First-principles data

| formula | symmetry | method | result |
|---|---|---|---|
| ZnGeO3 | Pnma | r2SCAN meta-GGA | square root of the per-axis mean-square displacement (MSD) of Zn at 0 K 0.042 angstrom; square root of the per-axis mean-square displacement (MSD) of Ge at 0 K 0.032 angstrom; square root of the per-axis mean-square displacement (MSD) of O at 0 K 0.053 angstrom |
| Rb3K3HgF8 | R-3m | r2SCAN meta-GGA | square root of the per-axis mean-square displacement (MSD) of Rb at 0 K 0.053 angstrom; square root of the per-axis mean-square displacement (MSD) of K at 0 K 0.062 angstrom; square root of the per-axis mean-square displacement (MSD) of Hg at 0 K 0.039 angstrom; square root of the per-axis mean-square displacement (MSD) of F at 0 K 0.073 angstrom |
| GaTeCl | Pnnm | r2SCAN+rVV10 | square root of the per-axis mean-square displacement (MSD) of Ga at 0 K 0.046 angstrom; square root of the per-axis mean-square displacement (MSD) of Te at 0 K 0.040 angstrom; square root of the per-axis mean-square displacement (MSD) of Cl at 0 K 0.067 angstrom |
| CoMn2Ti2S8 | C2/m | r2SCAN meta-GGA | square root of the per-axis mean-square displacement (MSD) of Co at 0 K 0.048 angstrom; square root of the per-axis mean-square displacement (MSD) of Mn at 0 K 0.045 angstrom; square root of the per-axis mean-square displacement (MSD) of Ti at 0 K 0.051 angstrom; square root of the per-axis mean-square displacement (MSD) of S at 0 K 0.051 angstrom |
| Sr7Mn4O15 | P21/c | r2SCAN+U | square root of the per-axis mean-square displacement (MSD) of Sr at 0 K 0.040 angstrom; square root of the per-axis mean-square displacement (MSD) of Mn at 0 K 0.035 angstrom; square root of the per-axis mean-square displacement (MSD) of O at 0 K 0.058 angstrom |
| Mg3Ni2Ga | Fd-3m | r2SCAN meta-GGA | square root of the per-axis mean-square displacement (MSD) of Mg at 0 K 0.057 angstrom; square root of the per-axis mean-square displacement (MSD) of Ni at 0 K 0.044 angstrom; square root of the per-axis mean-square displacement (MSD) of Ga at 0 K 0.041 angstrom |
| tapiolite FeTa2O6 | - | r2SCAN+U | square root of the per-axis mean-square displacement (MSD) of Fe at 0 K 0.042 angstrom; square root of the per-axis mean-square displacement (MSD) of Ta at 0 K 0.029 angstrom; square root of the per-axis mean-square displacement (MSD) of O at 0 K 0.054 angstrom |
| Ti3O | P-31c | r2SCAN meta-GGA | square root of the per-axis mean-square displacement (MSD) of Ti at 0 K 0.040 angstrom; square root of the per-axis mean-square displacement (MSD) of O at 0 K 0.052 angstrom |